crystal; space group; case; theory; remark; substitutional energy [eV]
BaTlAs; P3m1; zinc on the thallium site (Zn_Tl), on 1 of 9 sublattice sites; DFT-HSE06; doubtful: it includes the strain energy of another functional's geometry; 0.6
Zr6AuSn; Pm-3; antimony on the tin site (Sb_Sn), on 1 of 4 sublattice sites; MS-PBEl; doubtful: it includes the strain energy of another functional's geometry; -0.2
Ti2Ta2Ru3Cu; R3m; silver on the copper site (Ag_Cu), on 1 of 4 sublattice sites; BEEF-vdW; doubtful: it includes the strain energy of another functional's geometry; 1.0
WPdNi6; P4/mmm; platinum on the palladium site (Pt_Pd), on 1 of 4 sublattice sites; DFT-HSE06; -; -0.3
Zr3TaCr8; Cm; yttrium on the zirconium site (Y_Zr) (next to 12 Cr, 3 Ta and 1 Zr), on 1 of 9 sublattice sites; DFT-PBEsol; -; 1.6
211 MAX phase Nb2AlC; -; gold on the aluminum site (Au_Al), on 1 of 8 sublattice sites; DFT-r2SCAN; doubtful; 0.8
SrGaSiH; P3m1; aluminum on the gallium site (Al_Ga), on 1 of 9 sublattice sites; WC; doubtful: it includes the strain energy of another functional's geometry; 0.0
Sc5CCl8; C2/m; I substituting for Cl (site 2 of 4), 1 in 16; DFT (LDA); doubtful: it includes the strain energy of another functional's geometry; 1.4
calcium monophosphide; P-62m; tellurium on the phosphorus site (Te_P) (site 1 of 2), on 1 of 18 sublattice sites; optB86b-vdW; doubtful: it includes the strain energy of another functional's geometry; 0.6
ordered In0.2Ga0.8P0.8As0.2; Imm2; germanium on the gallium site (Ge_Ga) (site 3 of 4), on 1 of 12 sublattice sites; PET-OMat-S (machine-learned potential); -; 1.1
Sb2AsS2; C2/m; nickel on the antimony site (Ni_Sb) (3-fold site), on 1 of 12 sublattice sites; vdW-DF-cx; doubtful: it includes the strain energy of another functional's geometry; 1.7
SrPd3P; C2/m; Cd substituting for Pd (12-fold site), 1 in 18; DFT-PBEsol; -; 0.8
Zr3Ge2; P4/mbm; Hf substituting for Zr (4-fold site), 1 in 18; DFT-r2SCAN; -; 0.2
Ba5CaMg4; P4/mmm; Al substituting for Mg (site 2 of 2), 1 in 16; DFT-r2SCAN; -; -0.2
ScInTe3; Cc; As substituting for Te (next to 1 In and 2 Sc), 1 in 18; rev-vdW-DF2; -; 1.3
wolframite-type gallium orthotantalate; P2/c; bromine on the oxygen site (Br_O) (next to 2 Ga and 1 Ta), on 1 of 16 sublattice sites; mBEEF; doubtful: it includes the strain energy of another functional's geometry; 6.5